Calculated properties

[DFT (PBEsol)] Be₂HgZnTe₄ [Cm]: hole eff. mass (directional harmonic avg.) = 0.225 m0, Voigt–Reuss–Hill shear modulus = 25.46 GPa, VRH Young's modulus = 65.57 GPa, Poisson's ratio (Hill) = 0.288, longitudinal sound velocity v_l (polycrystalline) = 3.697 km/s
[DFT-LDA] NbMo₂ [P4/mmm]: calculated band-gap energy = 0.00 eV
[r2SCAN+D3(BJ)] Ga₂B₄As₃Sb₃ [P3m1], biaxially strained by -1% in the (0001) plane: calculated lowest direct band-gap energy E_dir = 0.507 eV
[DFT-LDA] YZrAs [I4/mmm]: calculated band-gap energy = 0.00 eV